Compound, Symmetry, Case, Method, Remark, Result
ordered MgS0.6Se0.4, #160, -, PET-OMat-S (machine-learned potential), without LO-TO splitting, maximum zone-center phonon frequency (no LO-TO splitting) 385 cm-1
Co1 Ru2, #189, with the lattice vectors of Ru2Pt, DFT (PBEsol), -, average nearest-neighbour interatomic distance 2.673 Å; Co-site bond length averaged over the 12 nearest neighbours 2.693 Å